Calculated properties

With AMSET (on r²SCAN's bands), we obtain for Ca2PbTe3 in P4/nmm an electron mobility (μ_e) of the cell's absorber of 181.1 cm²/Vs and a hole mobility (μ_h) of the cell's absorber of 136.0 cm²/Vs.

With r²SCAN, we obtain for a (041)-oriented surface of Mn2LaSiC in Cmcm, no. 63 a γ_surf of 1.54 J/m2.